Simulation summary

At the r²SCAN level, MgMnO₂(OH)₂ in Pm, no. 6 shows a magnetization M of 0.00 μB/atom.
According to GGA-PBE, URu₃Si₂ in P6/mmm, no. 191 has a magnetization M of 0.24 μB/atom.
According to r²SCAN, NaBa₂NpO₆ in Fm3̄m, no. 225 has a magnetization M of 0.00 μB/atom.
According to GGA-PBE, U₄ZrSiSb₃ in P6̄c2, no. 188 has a magnetization M of 0.00 μB/atom.
According to r2SCAN+D4, As₂O₃ in Pnn2, no. 34 has a magnetization M of 0.00 μB/atom.
At the GGA-PBE level, Na₃AsS₃ in R3c, no. 161 shows a magnetization M of 0.00 μB/atom.
At the GGA-PBE level, TiMn4Co5 in P4/mmm shows a magnetization M of 1.72 μB/atom.
At the GGA-PBE level, Ca6CuPb2P in P21/c shows a magnetization M of 0.00 μB/atom.
At the GGA-PBE level, Li₃YSb₂ in P3̄m1, no. 164 shows a magnetization M of 0.00 μB/atom.
At the r²SCAN level, NiAl2S4 in P3m1 shows a magnetization M of 0.00 μB/atom.
At the HSEsol level, CsTlI₂ in Fm3̄m, no. 225 shows a magnetization M of 0.00 μB/atom.
At the r2SCAN+rVV10 level, RbK₂AuSi₄ in P4̄m2, no. 115 shows a magnetization M of 0.00 μB/atom.
According to r2SCAN+rVV10, BaCr₂Bi₂ in I4/mmm, no. 139 has a magnetization M of 0.00 μB/atom.
At the r2SCAN+rVV10 level, Cs₂MnCrO₄ in Cmc2₁, no. 36 (remark: the magnetic order is undecided) shows a magnetization M of 0.00 μB/atom.
At the r²SCAN level, BaPaTiTaO₆ in P4/mmm, no. 123 shows a magnetization M of 0.00 μB/atom.
According to rVV10, HfBr₃ in P6₃/mcm, no. 193 has a magnetization M of 0.00 μB/atom.